Calculated properties

[LAK ΔSCF on r2SCAN geometries] non-crystalline In-Zn oxide of metal composition In:Zn = 1:5, O atom (of a hydroxyl; neighbours Zn at 2.01 Å (which has 4 O), Zn at 2.10 Å (5 O), Zn at 2.11 Å (4 O); H at 0.974 Å; 0.97 Å from the defect) at interstitial H (charge -1; as a hydroxyl; nearest metals Zn at 2.4 Å, Zn at 2.4 Å, Zn at 2.6 Å, Zn at 2.8 Å and In at 2.9 Å) (remark: a learned potential made the glass; it may ionize in a larger cell; metals trap two of the electrons, and in HSE06 such forms are almost never as stable as charge +1; without the cell's charged background, about 0.2 eV higher per unit of positive charge): core-level O 1s binding-energy shift (relative to its element's mean in the defect-free film) = 1.88 eV
[HSE06] 4H-silicon carbide (space group P6₃mc), magnesium–boron complex (Mg_Si–B_C), 4H polytype, charge -2, spin 1/2, on the quasi-cubic site of C and the quasi-cubic site of Si, about C3v symmetry, nucleus: Si with 1 B at 1.89 Å and 3 C at 1.89 to 1.92 Å, 1.89 Å from the atom with the most spin, mean of 3 alike (remark: the isotropic part lacks core polarization): isotropic ²⁹Si hyperfine coupling a = 29.2 MHz, axial ²⁹Si hyperfine coupling b (A∥ = a + 2b) = 1.49 MHz
[r2SCAN] Mg/Mo co-substituted Pca2₁ ZrO₂ (Mg on 6.25% of cation sites, Mo on 6.25% of cation sites), zero pressure, single Zr₂₈Mg₂Mo₂O₆₄ SQS realization, uniform (no nucleation or domain walls) switching via Pbcm with through-plane O displacement past the cations (remark: not checked against measurements): switching barrier = 123.3 meV per formula unit, energy of the reversed state relative to the start, with the dopants left in place = 4.0 meV per formula unit, spontaneous polarization (half the charge switched along c) = 71.4 μC/cm²
[RPBE//r2SCAN+rVV10] wurtzite ZnO(101̄0), hydroxylated with 3.0 nm⁻² terminal OH, 3.0 nm⁻² bridging OH and 3.0 nm⁻² H₂O, reaction O-H* + Si2Cl6 → O-Si(SiCl3)Cl2* + HCl (first ligand exchange; SiCl3 = trichlorosilyl), 1.34 nm² supercell (remark: r2SCAN+rVV10 missed its lab check on barriers; a barrierless path may exist; a lower path may exist; a more strongly bound state lies off this path): activation barrier (from the adsorbed state) = 0.28 eV
[r2SCAN on r2SCAN+rVV10 geometries] Ge(100)(2×1) with 0.5 ML OH and 0.5 ML H paired on each dimer, with OH confined to one side of the row, surface Ge atom (bonded to 3 Ge, and to Si of the adsorbate; 1.6 Å below the adsorbate-free surface's top heavy atom) beside reacted Si2H6 (split into H3OSi (with OH from the slab, on Ge) and H4Si (with no bond to the surface)), coverage = 0.78/nm2 (remark: other products may be lower): Bader charge of Ge (ground state) = -0.17 e, Bader charge of Ge (with the core hole, counting its charge) = -0.63 e
[G0W0@ωB97X-D3(BJ)//ωB97X-D3(BJ)] gaseous ScCl3(NMe3), name: trichloro(trimethylamine)scandium (remark: not checked against measurements): binding energy of occupied level 7 (counted from the highest, with levels of like energy grouped) = 14.4 eV, binding energy of occupied level 8 (counted from the highest, with levels of like energy grouped) = 14.6 eV, binding energy of occupied level 9 (counted from the highest, with levels of like energy grouped) = 15.5 eV, binding energy of occupied level 10 (counted from the highest, with levels of like energy grouped) = 17.4 eV, binding energy of occupied level 11 (counted from the highest, with levels of like energy grouped) = 17.8 eV, binding energy of occupied level 12 (counted from the highest, with levels of like energy grouped) = 21.3 eV
[DD-PBE0 on HSE06 geometries] HZO (HfZrO₄) (space group Pc), silicon–fluorine complex (Si_Hf–F_O), polar orthorhombic phase, Hf and Zr in alternate (001) planes, charge 0, spin 1/2, on the O site with 2 Hf and 1 Zr at a mean 2.11 Å, about C1 symmetry, nucleus: Zr with 7 O at 2.10 to 2.29 Å, 3.3 Å from the atom with the most spin (remark: this charge is never the stable one; the isotropic part lacks core polarization): axial ⁹¹Zr hyperfine coupling b (A∥ = a + 2b) = -0.89 MHz
[ωB97M-V/SMD//B3LYP-D4] the aqueous cleavage of the Si-C bond of SiF3-CH2OH (a cluster model of a low-k film, as made or after a plasma) by F⁻, 3 further explicit waters, etchant at 1 mol/L, associative path (remark: this method missed its lab check; no saddle was found, so a constrained structure stands in for it): Gibbs energy of the first transition state relative to the separated reactants (Si-F forms, 25 °C) = 27.8 kJ/mol
[BEEF-vdW on rev-vdW-DF2 geometries] clean (101̄0) facet of AlN, ordered monolayer of the phosphonic acid C11H23O3P (R-PO(OH)2 → RPO3H* + H*, R = undec-10-enyl, H* on a surface anion) (remark: not checked against measurements; a small difference, which magnifies errors; at one density or more, protons moved, so the layer isn't quite the equation's product; at one density or more, the molecules pull a cation off the surface, and may etch it): reaction energy per added molecule (on going from 3.24 to 4.32 per nm², negative if favourable) = -3.0 eV
[HSE06] diamond cubic Si (space group Fd-3m), Sb on Si's site next to Te on Si's site, in its lowest form at each charge: relaxation volume (charge +1, Fermi level at the valence band top) = 23.5 Å³, relaxation volume (charge +1, Fermi level at the conduction band bottom) = 20.6 Å³, slope of the formation energy with tensile biaxial strain in the (001) plane (charge +1, Fermi level at the valence band top) = -181 meV/%, slope of the formation energy with tensile strain under uniaxial stress along [110] (charge +1, Fermi level at the valence band top, minimum over orientations) = -106 meV/%, slope of the formation energy with tensile strain under uniaxial stress along [110] (charge +1, Fermi level at the valence band top, maximum over orientations) = -63 meV/%
[rev-vdW-DF2] Ru(EtCp)(dmpd) adsorbed on Ru(10-15) precovered with 1.2 dmpd per nm², 1.69 nm² cell, dmpd: 2,4-dimethylpentadienyl: shortest bond from adsorbate Ru to surface Ru = 2.52 Å, shortest bond from adsorbate C to surface Ru = 2.13 Å, shortest bond from adsorbate H to surface Ru = 1.91 Å, longest C-C bond length within the adsorbate = 1.53 Å, longest Ru-C bond length within the adsorbate = 2.38 Å, C-H bond length within the adsorbate = 1.17 Å
[r2SCAN+rVV10] polar orthorhombic (Pca21) ZrO2 with La on 3.12% of the cation sites, Sc on 3.12% of the cation sites and compensating vacancies on 1.56% of the O sites, stress-free, one quasi-random Zr30LaScO63 cell: mean Bader charge of La = 2.12 e, mean Bader charge of Zr = 2.69 e, mean Bader charge of Sc = 2.14 e, mean Bader charge of O = -1.35 e
[r2SCAN with semicore states] amorphous indium gallium zinc oxide with an atomic ratio of In:Ga:Zn = 2:1:3, Zn atom (bonded to 4 O at 1.87 to 2.04 Å) (the lower in coupling of 2 such), defect-free, melt-quenched sample 7 (remark: such values missed their lab check; a learned potential made the glass): quadrupole coupling C_Q of ⁶⁷Zn = -27.9 MHz
[PBEsol] supported Sn_4 cluster on bare RuO₂(110), lowest-energy structure found, unreacted with the surface (remark: the same calculation in r2SCAN+rVV10 missed its lab check; the program warned about an electronic state; the slab's magnetism may be an artefact): binding energy per atom against free atoms (positive if bound) = 4.03 eV
[RPBE//r2SCAN+rVV10] amorphous Al₂O₃ with no adsorbates or capping groups, etch step CHF3(g) → CF2 (near the surface, with no covalent bond to it) + F (on 1 Al) + H (on 1 O) (CHF3 breaking its C-F bond), cell area 1.11 nm² (remark: not checked against measurements; one patch of a glass that a learned potential made; other bonds change too): activation barrier (from the adsorbed state) = 0.46 eV, transition-state energy (relative to the separated reactants) = 0.36 eV, reverse barrier = 0.35 eV
[rev-vdW-DF2] near-surface diffusion of H away from the bulk in Si/Ti-terminated TiSi(210), axes b < c < a, 1.0 H atoms/nm², from its most stable site 2.15 to 4.3 Å deep to that up to 2.15 Å deep (remark: not checked against measurements): overall barrier (without zero-point energy) = 0.66 eV, zero-point correction to the barrier = 0.02 eV, rate prefactor (300 °C) = 9.6e+12 s⁻¹